Simulation summary

formula  symmetry  case  method  remark  result
ZrN  Fm-3m  P trapped at a vacancy of N, P next to 6 Zr, including the vacancy's formation, P taken from PH3 with release of H2, removed N referred to the pure element  r2SCAN+rVV10 on rescaled r2SCAN geometries  not checked against measurements  solution energy (without zero-point energy) 3.32 eV; solution energy (with zero-point energy from r2SCAN) 3.17 eV
product complex of the gas-phase abstraction Rh(cod)Cp + F → Rh(cyclo[CH2CH2CHCHCH2CHCHCH])Cp + HF  -  doublet; cod: 1,5-cyclooctadiene  PW6B95-D3(BJ)//ωB97X-D3(BJ)  not checked against measurements  enthalpy at 298 K relative to the separated reactants -230.8 kJ/mol
a free-standing (111) film of 6 cation layers cut from monoclinic (P21/c) ZrO2  -  bare, doped with 2 Y for Zr and 1 O vacancy per 49 Å² cell, dopants in the second cation layer  LDA on r2SCAN+rVV10 geometries  the same calculation in r2SCAN+rVV10 missed its lab check  segregation energy from the film's middle (negative if favorable) -0.538 eV per Y
a-InGaZnO (In:Ga:Zn = 1:1:4)  -  Zn atom (bonded to 4 O; 3.67 Å from the defect) at interstitial H (charge -1; as H on metal; nearest metals Zn at 1.6 Å, Ga at 2.2 Å, Ga at 2.6 Å, Ga at 3.0 Å and Zn at 3.1 Å)  DFT (r2SCAN)  such values missed their lab check; a learned potential made the glass; usually not the lowest form at this charge; includes a lasting rearrangement of the glass  quadrupole coupling C_Q of ⁶⁷Zn 17.6 MHz; field-gradient asymmetry η 0.51